Computed values

PBEsol run on NaCdO2 in R-3m (remark: doubtful) finished: average DOS within approximately ±0.4 eV of the Fermi level = 0.935 states/eV per atom
PBEsol run on AgAu in P4/mmm finished: a = 2.854 Å, lattice constant c = 4.120 Å, ρ_calc = 15.08 g/cc, average nearest-neighbor distance = 2.854 Å, separation of the closest pair of atoms = 2.854 Å